First-principles data

Compound  Symmetry  Method  Mean distance from Ti to its 5 nearest neighbours [Å]
ordered Zr<sub>0.25</sub>Ti<sub>0.75</sub>TaSi  Amm2  DFT-r2SCAN  2.711